{"compound": "rock-salt phase of Al0.67Sc0.33N containing 2.08 at.% Ti (cation basis) and 2.08 at.% C (anion basis)", "system": "stress-free, one quasi-random Al31Sc16TiCN47 cell", "method": "PBEsol", "remark": "not checked against measurements", "lattice parameter a [Å]": 4.218}
{"compound": "glassy InGaZnO4", "system": "Ga atom (bonded to 4 O; 3.94 Å from the defect) at interstitial H (charge -1; as H on metal; nearest metals Zn at 1.7 Å, Ga at 1.9 Å, In at 3.0 Å, In at 3.3 Å and Zn at 3.4 Å)", "method": "LAK on r²SCAN geometries", "remark": "such values missed their lab check; a learned potential made the glass; usually not the lowest form at this charge; the sign means little, as η is near 1", "⁷¹Ga C_Q [MHz]": -14.4}
{"compound": "loss of one Cl atom from adsorbed SiClN(CH3)2 to the surface, forming SiN(CH3)2* and Cl*, on Si-terminated WSi2(112) in the tetragonal phase", "method": "harmonic transition-state theory on r²SCAN+rVV10//rev-vdW-DF2", "remark": "the same calculation in rev-vdW-DF2 missed its lab check on barriers", "log10 of the forward rate constant in s⁻¹ at 200 °C": 7.4, "log10 of the forward rate constant in s⁻¹ at 300 °C": 8.3, "log10 of the forward rate constant in s⁻¹ at 400 °C": 9.0, "log10 of the reverse reaction rate per site in s⁻¹ at unit coverages and 300 °C": 6.7}
{"compound": "amorphous gallium zinc oxide with an atomic Ga:Zn ratio of 5:1", "system": "O atom (bonded to 3 Ga and 1 Zn; to 3 Ga without the defect; 2.60 Å from the defect) at an O vacancy holding two H (charge +2; as one H on metal and a hydroxyl; the missing O was bonded to 2 Ga and 2 Zn; nearest metals Ga at 1.8 Å, Zn at 2.2 Å, Ga at 2.3 Å, Zn at 2.5 Å and Ga at 3.2 Å)", "method": "r2SCAN", "remark": "not checked against measurements; a learned potential made the glass; without the cell's charged background, about 0.2 eV higher per unit of positive charge; with the core hole its sign may differ", "initial-state chemical shift of the O 1s binding energy from its mean in the defect-free film [eV]": 1.64, "initial-state O 1s core-level binding energy shift relative to the same atom in the defect-free structure [eV]": 1.29}